Task: estimate the r2SCAN meta-GGA result for intermetallic Nb5Ru6Cu [No. 71].
Answer: E above hull 35 meV/atom

Q: What does r2SCAN meta-GGA give for intermetallic Ca8AuZn2 [No. 12]?
A: The E above hull is 40 meV/atom, the E_coh per atom is 2.33 eV atom⁻¹, the electronic density of states at the Fermi level N(EF) is 0.80 per eV per atom and the Sommerfeld constant without mass enhancement is 20.9 mJ/(mol K²).

Q: What does r2SCAN meta-GGA give for C15 Laves phase CeMg2?
A: The E above hull is 20 meV/atom.

Task: estimate the r2SCAN+rVV10 result for YSbTe [No. 129].
Answer: E above hull 0.0 meV/atom

Task: estimate the r2SCAN+rVV10 result for barium arsenide (Ba7As3) [No. 186].
Answer: E above hull 15 meV/atom

Task: estimate the r2SCAN meta-GGA result for intermetallic Ti4Mn3Pt [No. 47].
Answer: E above hull 30 meV/atom

Q: What does r2SCAN+rVV10 give for barium rhodium phosphide (Ba6RhP2) [No. 12]?
A: The E above hull is 38 meV/atom, the E_coh per atom is 3.67 eV atom⁻¹, the electronic density of states at the Fermi level N(EF) is 0.14 per eV per atom, the Sommerfeld constant without mass enhancement is 2.97 mJ/(mol K²) and the ρ_calc is 3.90 g/cm3.

Q: What does r2SCAN+rVV10 give for Ba5P2O [No. 62]?
A: The E above hull is 53 meV/atom.